Computed values

With PW91, we obtain for NaLiC2 (Imm2) a lowest optical phonon at the zone centre (negative if imaginary) of 171.1 cm⁻¹. With LDA, we obtain for WC-type NbN (#187) a lowest optical phonon at the zone centre (negative if imaginary) of 535.0 cm⁻¹. With GGA-PBEsol, we obtain for Ga2AlAs3 (P3m1) (+2% uniaxial strain along [11-20]) a lowest optical phonon at the zone centre (negative if imaginary) of 53.12 cm⁻¹. With revTPSS, we obtain for ordered AlP₀.₅Sb₀.₅ (#160) (under biaxial strain of +1% in the (0001) plane) a lowest optical phonon at the zone centre (negative if imaginary) of 70.08 cm⁻¹. Calculations on ordered Ga₀.₇₅Al₀.₂₅N (#215) with GGA-PBEsol yield a lowest optical phonon at the zone centre (negative if imaginary) of 189.1 cm⁻¹, a mean electronic relative permittivity of 5.513, a long-wavelength refractive index (mean over directions) of 2.348 and a birefringence (extraordinary less ordinary index) of 0.000. With SevenNet-l3i5 (machine-learned potential), we obtain for CdZrF₆ (cadmium zirconium fluoride) (#166) a lowest optical phonon at the zone centre (negative if imaginary) of -143.0 cm⁻¹. Calculations on ordered Cd₀.₅Zn₀.₅Te (#156) (under 3 GPa pressure) with GGA-PBE yield a lowest optical phonon at the zone centre (negative if imaginary) of 51.56 cm⁻¹. Calculations on α-Ti (P63/mmc) with GGA-PBEsol yield a lowest optical phonon at the zone centre (negative if imaginary) of 126.5 cm⁻¹. Calculations on Cs₂FCl (#166) ((0001) plane strained biaxially by +2.4%, remaining dimensions unchanged) with GGA-PBEsol yield a lowest optical phonon at the zone centre (negative if imaginary) of 41.37 cm⁻¹. With MACE-MPA-0 (machine-learned potential), we obtain for Mo2NiCo (P3m1) a lowest optical phonon at the zone centre (negative if imaginary) of 32.19 cm⁻¹. Calculations on orthorhombic SrH₂ with GGA-PBE yield a lowest optical phonon at the zone centre (negative if imaginary) of 74.65 cm⁻¹, a mean electronic relative permittivity of 4.090 and a long-wavelength refractive index (mean over directions) of 2.022. Calculations on WS3 (Pm-3m) (-1.2% biaxial strain in the (111) plane) with optB88-vdW (remark: doubtful) yield a lowest optical phonon at the zone centre (negative if imaginary) of -36.74 cm⁻¹. With MACE-MPA-0 (machine-learned potential), we obtain for zincblende BP (#216) (under biaxial strain of +1.5% in the (001) plane) a lowest optical phonon at the zone centre (negative if imaginary) of 485.0 cm⁻¹. Calculations on ordered InP₀.₂₅As₀.₂₅Sb₀.₅ (#82) with PET-OMat-S (machine-learned potential) yield a lowest optical phonon at the zone centre (negative if imaginary) of 45.80 cm⁻¹. Calculations on ZrTe₂ (zirconium telluride) (#164) with vdW-DF yield a lowest optical phonon at the zone centre (negative if imaginary) of 92.56 cm⁻¹. With vdW-DF-cx, we obtain for AgCuBr₂ (silver copper bromide) (#115) (in the unit cell of AgCuCl₂) (remark: doubtful: it relaxed to a cell whose proportions differ from the given one's by over 8%) a lowest optical phonon at the zone centre (negative if imaginary) of 16.98 cm⁻¹.